Calculated properties

Compound & System & Functional & Remark & Imaginary mode frequency of N, lowest of three, host atoms frozen [1/cm] & Middle of the three N normal-mode frequencies in a rigid host [1/cm] & Highest of the three normal-mode frequencies of nitrogen in a rigid host [1/cm] \\
\hline
additional N atom in a-Ru80P20 & in one cell, at the highest saddle of the easiest endless path, with nearby atoms Ru 1.92, Ru 1.92, Ru 1.99, Ru 2.31, Ru 2.45 Å away & r2SCAN & a learned potential made the glass & 253 & 603 & 646 \\